Calculated properties

a shorted capacitor of wurtzite ZnO (0001) between Re(0001) electrodes, 8 cation planes thick, hcp Re strained to fit the film, single domain
functional: r²SCAN+rVV10
remark: not checked against measurements
mean out-of-plane polar cation–anion displacement δz in the bulk crystal: 0.63 Å

anatase (TiO2), substitutional chromium on the titanium site (Cr_{Ti}), charge +2, spin 1, about Cs symmetry, nucleus: O with 1 Cr at 2.01 Å and 2 Ti at 2.13 to 2.24 Å, 2.01 Å from the atom with the most spin
functional: r²SCAN on HSE06 geometries
remark: a lower, rearranged state exists; the ground state is unsure; in a test radical the isotropic part was over 25% off the all-electron value
isotropic hyperfine parameter a for ¹⁷O: -50.1 MHz
¹⁷O anisotropic hfi parameter (A∥ − a)/2: -61.1 MHz

tetragonal SrTiO3 (I4/mcm), Cr on Ti's site, net spin 1 μB at charge +1 and 2 μB at charge 0
functional: HSE06 + one-dimensional multiphonon theory
remark: the carrier changes its orbital on the way; depends on the cell's size; may include a distortion of the host itself; other routes probably dominate; such values missed their lab check badly, and real capture can be far faster
direct nonradiative multiphonon electron capture cross section at T = 300 K, initial charge state +1: 2.5e-19 cm²
direct nonradiative multiphonon electron capture cross section at T = 150 K, initial charge state +1: 8.9e-20 cm²
direct nonradiative multiphonon electron capture cross section at T = 450 K, initial charge state +1: 7.9e-19 cm²
electron capture coefficient Cn at 300 K by direct multiphonon capture, initial charge state +1: 2.9e-12 cm³/s
Ea of the electron capture cross section around 300 K, defect initially in charge state +1: 0.06 eV

Si-doped 2H-MoTe2 (P63/mmc) with 2.08% of Te sites substituted (5.4×10²⁰ cm⁻³), bulk layered crystal, periodic array of neutral dopants, at the undoped r2SCAN+rVV10 lattice, no spin-orbit coupling
functional: r²SCAN on r²SCAN+rVV10 geometries
remark: not checked against measurements
theoretical dopant-induced band-gap change ΔEg between host-derived band edges: 0.020 eV

F-43m AlSb with [Si_Sb] = 1.1×10²¹ cm⁻³ (6.25% of Sb sites), periodic array of neutral dopants, at the undoped r2SCAN+rVV10 lattice
functional: DFT-r2SCAN
remark: the same calculation in HSE06 missed its lab check
spin-orbit correction to the optical mass of the rigid-band host at equal hole concentration: 28 %

rhombohedral perovskite LaAlO3, migration of the bromine interstitial, path: the lowest for long-range travel, charge -1
functional: DFT-r2SCAN
remark: rough, as the host's stress is far from linear; a rival form or path lies close; an unconfirmed saddle; not checked against measurements
migration barrier at a hydrostatic volumetric strain of -1.5%: 1.504 eV
migration barrier at a hydrostatic volumetric strain of +1.5%: 1.472 eV
hopping barrier for (001) biaxial strain of +2%: 1.583 eV

rutile SnO2, substitutional chromium on the tin site (Cr_{Sn}), net spin 1 μB at charge +1 and 2 μB at charge 0
functional: DD-r²SCAN
remark: the spin is unsure
ΔQ (+1/0): 1.85 amu^½ Å
maximum atomic displacement between charge states +1 and 0: 0.10 Å

the aqueous equilibrium [Zn(H2O)6]²⁺ + C6H12NO4⁻ ⇌ [Zn(C6H12NO4)(H2O)2]⁺ + 4 H2O, ligand, in any protonation state: bicinate
functional: ωB97M-V/C-PCM//B3LYP-D4 with no outer waters
remark: the same calculation in ωB97M-V/SMD missed its lab check
decadic logarithm of the complexation constant at 25 °C: 18.9

wurtzite GaN (No. 186), calcium-silicon pair (Ca_{Ga}–Si_{Ga}), net spin 1 μB at charge +1 and 0 μB at charge 0
functional: HISS
remark: such values missed their lab check
vertical emission energy for recombination of a conduction band electron with the defect in charge state +1: 2.72 eV
optical ionization energy (vertical) for hole detrapping from charge +1: 1.34 eV

single gold atom on the (110) face of iridium
functional: transition-state theory on PBEsol
remark: the same calculation in r2SCAN+rVV10 missed its lab check on barriers; the prefactor is assumed, and may be tenfold off
exchange rate per path with a surface atom at 25 °C: 7.1e-12 s⁻¹
exchange rate per path with a surface atom at 100 °C: 3.6e-07 s⁻¹
exchange rate per path with a surface atom at 250 °C: 0.082 s⁻¹
exchange rate per path with a surface atom at 400 °C: 77 s⁻¹

H-doped W(100) (one substitutional dopant, site 3.1 Å below the surface), H sits at the side of the vacancy, whose formation is included
functional: RPBE on rescaled rev-vdW-DF2 geometries
remark: the same calculation in rev-vdW-DF2 missed its lab check on pure metals
replacement energy of W by H, with ½ H2(g) as the H source and solid W as the W reservoir: 2.91 eV
E_segr from a like site at 4.6 Å depth to this site (negative if exothermic): -0.48 eV

free-standing Al2O3(100) (θ parent phase, C2/m, thickness of 6 cation layers), indexed on a 11.8 × 2.9 × 5.6 Å cell, 2×1 cell, with 1 × (3 O replaced by 2 N) on each face per 33 Å² cell
functional: r²SCAN+rVV10
remark: not checked against measurements
out-of-plane distance between metal-ion layers 1 and 2, numbered from each free surface and averaged over the two: 3.085 Å
out-of-plane distance between metal-ion layers 2 and 3, numbered from each free surface and averaged over the two: 2.878 Å
out-of-plane distance between metal-ion layers 3 and 4, numbered from each free surface and averaged over the two: 2.845 Å

F-substituted rutile GeO2 (P42/mnm) ([F] = 1.5×10²¹ cm⁻³, 2.08% of O sites), periodic array of neutral dopants, at the undoped r2SCAN lattice, no spin-orbit coupling
functional: LAK on r²SCAN geometries
remark: not checked against measurements
electron–dopant scattering potential (rms matrix element × cell volume) for states 0.73 Å⁻¹ apart and 1.54 eV from the band edge: 29 eV Å³

Hf0.75Zr0.25O2 in the tetragonal P42/nmc structure with Ga replacing 12.5% of the cations, charge-balanced by vacancies on 3.12% of the O sites, stress-free, one quasi-random Hf21Zr7Ga4O62 cell
functional: r²SCAN+rVV10
remark: the tetragonal cell is distorted, and is tetragonal only on average
crystal density: 8.976 g/cc
effective polar-mode frequency: 265 cm⁻¹

ordered Hf0.5Zr0.5O2 (No. 7), scandium-tungsten pair (Sc_{Hf}–W_{Hf}), polar orthorhombic phase, Hf and Zr in alternate (001) planes, charge 0, spin 1/2, about C1 symmetry, nucleus: Zr with 7 O at 2.03 to 2.27 Å, 3.41 Å from the atom with the most spin
functional: r²SCAN on HSE06 geometries
atomic spin population (Voronoi partitioning): 0.010 electrons

the aqueous cleavage of the Si-Si bond of SiF3-SiH2SiH3 (a cluster model of silicon) by water, 3 further explicit waters, in pure water, associative path
functional: ωB97M-V/SMD//B3LYP-D4
remark: this method missed its lab check
reactant-complex free energy at 25 °C, referenced to the free reactants: 19.6 kJ mol⁻¹
relative Gibbs energy of TS1 (Si-O bond forming and H transfer, 25 °C, separated reactants taken as zero): 46.7 kJ mol⁻¹
Gibbs energy of the addition intermediate at 25 °C measured from the isolated reactants: 8.9 kJ mol⁻¹
G(TS2) − G(separated reactants) for Si–Si breaking with 3 H transfers at 25 °C: 86.1 kJ mol⁻¹
ΔG of the product complex vs. separated reactants (25 °C): -90.0 kJ mol⁻¹

A-La2O3, cobalt at an interstitial site (Co_{i}), in the growth that favours it most, with chemical potentials relative to the elements of 0 eV for Co
functional: r²SCAN with HSE06 band edges
remark: a lower state may be missing; not checked against measurements
formation energy E_f of the defect with charge -3 for a Fermi level at the top of the valence band: 17.56 eV
defect formation energy E^f for a mid-gap Fermi level: 2.49 eV

(001)-oriented silicon with a clean 2×1 surface, reaction GeH3SiH3(g) → GeH2SiH3* + H* (dissociative adsorption) at neighbouring atoms of two dimers in one row (bare Si and bare Si), 2.36 nm² cell
functional: HSE06-D3(BJ)//r²SCAN+rVV10
remark: r2SCAN+rVV10 missed its lab check on barriers
forward barrier from the adsorbed state: 0.35 eV
barrier height measured from the separated reactants: -0.56 eV
reverse activation barrier Ea,r: 1.87 eV
effective activation barrier E_eff (maximum height of any state above any preceding state): 0.35 eV

amorphous InGaZnO4 of low density (5.24 g/cm³), Zn atom (with a share of the trapped electrons; neighbours O at 1.94, 1.97 and 2.12 Å; nearest metal Ga at 2.47 Å; 1.73 Å from the defect) at an O vacancy holding one H (charge -1; as H on metal; the missing O was bonded to 1 In, 1 Ga and 1 Zn; nearest metals Ga at 1.5 Å, Zn at 1.7 Å, In at 2.3 Å, Zn at 3.0 Å and Zn at 3.3 Å)
functional: DFT-r2SCAN
remark: a learned potential made the glass; it may ionize in a larger cell; metals trap two of the electrons, and in HSE06 such forms are almost never as stable as charge +1
s-electron gain inside the atomic sphere vs. the same atom with no defect: 0.07

oxygen vacancy with H added, close to the interface between Al2O3 and 4H-SiC(0001), 0.8 Å into the amorphous Al2O3 from interface 1, the Si face, (0001), of 4H-SiC against Al2O3
functional: HISS
remark: one site in one model; not checked against measurements
hydrogen binding energy (positive when bound, relative to the free atom) for a charge-conserving reaction at q = +1: 3.93 eV

hydroxylated monoclinic ZrO2(-111) surface (4.5 bridging OH/nm²), C atom (in C4H12HfN2; bonded to 3 H and N; one of 4 alike) of the adsorbed product of the step O-H* + O-Hf(NMe2)3* → (O)2Hf(NMe2)2* + HNMe2 (earlier: Hf(NMe2)4 binds at O-H and loses NMe2 as HNMe2), coverage 0.75 per nm²
functional: HSE06 ΔSCF on r²SCAN+rVV10 geometries
remark: not checked against measurements; the product may have lower forms
C 1s CLS referenced to C bonded to 3 H and N in free Hf(NMe2)4, average of 8 like atoms: -0.87 eV

reaction Ru(hfac)2(CO)2* → Ru(hfac)2(CO)* + CO* on Ru(0001) precovered with 0.6 hfac per nm², 1.59 nm² cell, hfac: hexafluoroacetylacetonate
functional: harmonic transition-state theory on r²SCAN+rVV10//rev-vdW-DF2
remark: the same calculation in rev-vdW-DF2 missed its lab check on clean surfaces' barriers; an adsorbed state may be short-lived; may be too fast, as any rise to the separated fragments isn't counted
lg(k_fwd/s⁻¹) at 200 °C: 8.8
lg(k_fwd/s⁻¹) at 300 °C: 9.7
lg(k_fwd/s⁻¹) at 400 °C: 10.3

ZnF2(110) facet, reaction Zn(acnac)2* → Zn vacancy + Zn(acnac)2(g) (acnac = 4-iminopent-2-en-2-olate) at a top Zn atom (originally bonded to 5 F), 1.65 nm² cell
functional: r²SCAN+rVV10
remark: not checked against measurements; a state may be metastable
energy to desorb the etch product: 3.15 eV

gas-phase ligand exchange TiCpCl3 + AlH3 → TiHCl3 + AlH2Cp
functional: CCSD(T)//ωB97X-D3(BJ)
remark: not checked against measurements
enthalpy change from reactants to products at 298 K: 130.0 kJ mol⁻¹

S absorbed interstitially just under the Si-terminated NbSi2(10-12) surface, 1.0 S atoms/nm², most stable site 2.15 to 4.3 Å deep
functional: rev-vdW-DF2
remark: metastable, as a structure with a displaced host atom lies over 1 eV lower
height of S relative to the top atomic plane of the clean surface: -4.48 Å
shortest S–Si distance: 2.26 Å
shortest S–Nb distance: 2.62 Å
Bader net atomic charge Q(S): -1.57 e

substitutional iron (Fe_In) near the interface in an amorphous HfO2-on-In3GaZn2O8 stack, both layers amorphous, 0.7 Å into the amorphous In3GaZn2O8 from interface 2, at a site bonded to 6 O
functional: TASK
remark: one site in one model; one charge is only metastable; the glass itself may hold the carrier
Fermi level above the amorphous In3GaZn2O8 VBM at which charge states 0 and -1 have equal formation energy: 2.37 eV

wurtzite AlN with Mg on 25% of the cation sites and Hf on 25% of the cation sites, with the dopants filling whole columns along c, stress-free, Al24Mg12Hf12N48 cell, uniform polarization reversal through the layered hexagonal structure
functional: r²SCAN+rVV10
remark: not checked against measurements
ferroelectric switching barrier: 51.9 meV per formula unit
energy of the switched state referenced to the as-built state, dopants staying on the same sites: -1.5 meV per formula unit
switched charge density along c divided by two (Ps): 92.6 μC/cm2

amorphous 5:1:6 indium-gallium-zinc oxide, O atom (of a hydroxyl; neighbours In at 2.24 Å (which has 6 O), In at 2.28 Å (6 O), In at 2.34 Å (6 O); H at 0.996 Å; 1.0 Å from the defect) at interstitial H (charge +1; as a hydroxyl; nearest metals Zn at 2.4 Å, In at 2.5 Å, In at 2.6 Å, In at 2.7 Å and In at 3.0 Å)
functional: HSE06 on r²SCAN geometries
remark: such values missed their lab check; a learned potential made the glass; the structure isn't a minimum in HSE06
¹⁷O QCC (C_Q): -4.76 MHz
quadrupolar asymmetry parameter ηQ: 0.07

near-interface O interstitial at HfO2 on GaN(0001), 3.3 Å into the GaN from interface 1, the Ga face, (0001), of GaN against HfO2, bonded to 4 Ga at charge +2, bonded to 2 Ga + 1 N at charge 0
functional: DFT-HSE06
remark: one site in one model; shallow levels aren't counted; includes a wider rearrangement of the stack; the defect moves or rebonds away from this site
energetically favoured charge state with EF at the top of the GaN valence band: 2 e
q(EF = E_CBM), GaN: 0.00 e

amorphous In-Ga oxide (In:Ga = 1:1), H on metal at interstitial H (charge -1)
functional: DFT-r2SCAN
remark: such values missed their lab check, which had only other elements; a learned potential made the glass; some sites include a lasting rearrangement of the glass; most sites probably have a lower form
mean abs(C_Q) of ²H over 7 sites coordinated by 2 In: 0.059 MHz
size of the quadrupole coupling C_Q of ²H, mean over the 14 sites where it's bonded to 1 In and 1 Ga: 0.080 MHz

S substituting for Al at the coincidence interface of NiAl(110) with N-terminated wurtzite AlN(000-1), one solute atom per 0.93 nm², matched at 8:11 surface cells, rotated by 12.4°, AlN strained by 3.7% and -2.7%
functional: DFT-r2SCAN
remark: not checked against measurements; an idealized interface, with no sites tried inside the AlN
E_seg,min (from a substitutional site in bulk NiAl, negative if bound): -2.28 eV

reaction Ru(C6H6)(chd)* → Ru(cyclo[CH2CHCHCHCHCH])(C6H6)* + H* on Al-terminated RuAl(100) precovered with 1.2 chd per nm², 1.61 nm² cell, chd: 1,3-cyclohexadiene
functional: optB88-vdW//rev-vdW-DF2
remark: the same calculation in rev-vdW-DF2 missed its lab check on clean surfaces' barriers
barrier height from the adsorbed reactant to the transition state: 1.34 eV
apparent activation barrier, referenced to the gas-phase reactant: 0.40 eV
ΔEa,app (covered − clean), with gas-phase reference states: 0.35 eV